Computed values

densified amorphous SiO2, over 5 cells of 120 atoms | PBE0-D3(BJ) on r2SCAN+rVV10 geometries (remark: the glass is a bond-switching model) | calculated median separation of the highest occupied and lowest unoccupied states at Γ, including tail states 8.20 eV